DFT results

Formula  Symmetry  Case  Method  Remark  Result
BiCu18Sc17O36 (bismuth copper scandium oxide)  P-3m1  -  r²SCANh  -  formation energy from the elements -2.53 eV atom⁻¹
triclinic W2La2O9  -  -  HSE06 hybrid DFT  -  calculated band-gap energy 4.48 eV
MgKP3O9  P-6c2  -  r2SCAN meta-GGA  -  formation energy from the elements -2.55 eV atom⁻¹
LiSr2Ge2 (lithium strontium germanide)  C2/m  (20-1) facet  r2SCAN meta-GGA  on (20−1), N next to Sr, H to Ge  adsorption energy ΔE_ads of NH3 dissociated into neighboring fragments, calculated with r2SCAN -1.10 eV
Hf2NbC2  C2/c  dilute W solute  r2SCAN meta-GGA  -  dissolution energy of tungsten 0.82 eV; enthalpy of solution of W at saturation 0.94 eV; volume change per W solute atom -2.9 Å³
Mg4Nb6O19 (magnesium niobium oxide)  I23  -  HSE06 hybrid DFT  -  calculated min. direct gap 3.84 eV; calculated band gap including spin-orbit coupling 3.84 eV
Ca2CuIn3 intermetallic  P3m1  -  r2SCAN meta-GGA  -  shear modulus 28 GPa; Young's modulus (Y) 71 GPa
Sc4HfN4 (scandium hafnium nitride)  R-3m  (0001) facet  RPBE  -  Ead of H using RPBE -1.24 eV
Ba3HfTa4O15 (barium hafnium tantalum oxide)  P4/mbm  -  r2SCAN meta-GGA  -  compression modulus 175 GPa
Al4C2SeS  I-4  -  HSE06 hybrid DFT  -  calculated min. direct gap 2.28 eV; calculated band gap including spin-orbit coupling 2.24 eV; density 3.20 g/cm³; energy relative to competing phases 8 meV atom⁻¹
Lu12RuTa3O28 (lutetium ruthenium tantalum oxide)  C2  -  r2SCAN meta-GGA  -  compression modulus 161 GPa
RbCOF3  P21/c  -  r²SCAN+rVV10  -  density 3.18 g/cm³; energy relative to competing phases -16 meV atom⁻¹; cohesive energy 4.52 eV atom⁻¹
C6H5N3  Pna2_1  -  r2SCAN meta-GGA  -  compression modulus 5 GPa
Sc3Ga5O12 (scandium gallium oxide)  Cm  -  HSE06 hybrid DFT  -  calculated min. direct gap 4.87 eV; calculated band gap including spin-orbit coupling 4.86 eV
SrSmAlO4 (strontium samarium aluminum oxide)  I4mm  -  r²SCAN+rVV10, averaged at 300 K  -  avg. mh* 1.35 m₀
RbYS2 (rubidium yttrium sulfide)  R-3m  -  r²SCAN+rVV10  -  formation energy from the elements -2.18 eV atom⁻¹